Computed values

Li₂SrO₂ (space group P3̄m1, trigonal); HSE; calculated band-gap energy: 5.80 eV
scandium sesquiselenide (space group P2₁/m, monoclinic), (010) slab, 3.8 Å thick film; GGA-PBEsol; calculated band-gap energy: 1.84 eV [measured: bulk Sc2Se3 (Fddd): band gap = 2.13 eV]
In5As2Sb3 (space group C2/m), (110) surface, 7.8 Å film; DFT-LDA; calculated band-gap energy: 0.00 eV [measured: bulk InAs0.4Sb0.6 (alloy, F-43m): optical gap = 0.1 eV (298 K, approximate composition of gap minimum; may be raised by Moss-Burstein shift, optical absorption)]
TiTaB3 (space group Cmcm), (001) surface, 7.7 Å film; HSE; calculated band-gap energy: 0.00 eV